Simulation summary

O3 on the bare (010) surface of orthorhombic NiSi (Pnma, b the shortest lattice parameter), 0.89 intact molecules per nm² by rev-vdW-DF2 (remark: may include a relaxation of the slab itself; the thin slab distorts; the surface is metastable, as it has a lower form; at best metastable, as a reacted form is lower in r2SCAN+rVV10) => min. d(O–Si), adsorbate O to surface Si 1.71 angstrom